We ran rev-vdW-DF2 on the band of the bend of OH bonded to Hf (2 modes per cell) at the reacting site before the step Hf-O-H* + Zr(NMe2)4 → Hf-O-Zr(NMe2)3* + HNMe2 (earlier: HfCl4 binds at O-H and loses Cl as HCl, then H2O replaces the grafted group's Cl with OH, releasing HCl (three times)) on α-cristobalite SiO$_2$(101) with a single-silanol density of 4.9 nm⁻² (simulation cell of 1.6 nm²) (remark: such values missed their lab check in r2SCAN+rVV10; less sure, as it couples to atoms that were held) and found that its intensity-weighted band centre (harmonic) is 636 cm⁻¹. We ran r2SCAN+rVV10 on the band of the antisymmetric Al-O stretch of O bonded to three Al and Mo (the higher in wavenumber of 2 such; one mode per cell) at the reacting site after the step MoF6 → MoF5* + F* on Al$_2$O$_3$(0001) (α phase, bare surface) (simulation cell of 1.4 nm²) (remark: such values missed their lab check in r2SCAN+rVV10; the product may have lower forms) and found that its harmonic frequency ω is 777 cm⁻¹. When the band of the bend of OH bonded to two Hf (the higher in wavenumber of 2 such; 3 modes per cell) at the reacting site before the step N-H* + MoO2Cl2 → N-MoO2Cl* + HCl on m-HfO$_2$(001), aminated, with bridging NH$_2$ and bridging OH densities of 3.8 and 3.8 per nm² respectively (simulation cell of 1.1 nm²) is calculated with DFT-PBEsol (remark: such values missed their lab check in r2SCAN+rVV10), the intensity-weighted band centre (harmonic) is 1205 cm⁻¹.